Calculated properties

Bi8 Se1 Sn1 [Imm2] | r2SCAN+rVV10 | bulk modulus K 35 GPa
BaZnSnS4 [Ama2] | r2SCAN, of the electrons alone, at long wavelengths | Δn 0.192 | real part of the refractive index 2.213